First-principles data

| formula | space group | case | theory | Bader partial charge q on one zirconium atom lying 4.0 Å from the defect center [e] | Bader partial charge q on one oxygen atom lying 4.3 Å from the defect center [e] |
|---|---|---|---|---|---|
| monoclinic zirconium dioxide | P2₁/c, monoclinic | interstitial hydrogen atom next to interstitial oxygen, q = -1 | r²SCAN | 2.64 | -1.36 |